At the HSE06-D3(BJ)//r2SCAN+rVV10 level, the etch step (*O)2SiF2 + COF2(g) → (*O)SiF3 + *OCOF (COF2 breaking the Si-O back bond; once the site has reacted with 1 HF) on (101)-oriented SiO₂ in the alpha-cristobalite phase with 4.9 surface F atoms per nm² (A_cell = 1.63 nm²) (remark: not checked against measurements) shows a reactant adsorption energy (negative if bound) of -0.21 eV, an E_rxn (product minus isolated reactants) of -0.05 eV and a reaction energy E_rxn of product formation at the best site located, referenced to infinitely separated reactants of -0.28 eV.
At the rev-vdW-DF2//r2SCAN+rVV10 level, the etch step (*Si)2(*SiH)SiH + HCl(g) → (*Si)2SiHCl + *SiH2 (HCl breaking the Si-Si dimer bond; doped with P; P in place of a subsurface Si, two bonds from the site) on (2×1)-reconstructed Si(100) surface with each dimer atom capped by a single H (A_cell = 1.18 nm²) (remark: not checked against measurements; a state is metallic, and so sensitive to the k-mesh) shows a reactant adsorption energy (negative if bound) of -0.15 eV.
At the HSE06-D3(BJ)//r2SCAN+rVV10 level, the etch step (*Ge)SiF3 + HF(g) → *GeH + SiF4(g) (HF breaking the last Si-Ge back bond; once the site has reacted with 2 F2) on Si₀.₅Ge₀.₅(100) (2×1) reconstruction with one F on each atom of the dimers (one Si at the site coordinated before the step to F at 1.56, 1.59 and 1.59 Å and Ge at 2.36 Å, 1.22 nm² simulation cell) (remark: not checked against measurements; one random arrangement of the alloy) shows an adsorption energy before reaction (negative if bound) of -0.37 eV.